DFT results

[r2SCAN meta-GGA] NdCd (Pm-3m): elastic constant (C11) = 65.5 GPa, elastic constant (C12) = 45.4 GPa, elastic constant (C44) = 32.3 GPa
[HSE06 hybrid DFT] plutonium(III) orthophosphate (PuPO4) (P21/c): calculated least direct gap = 3.51 eV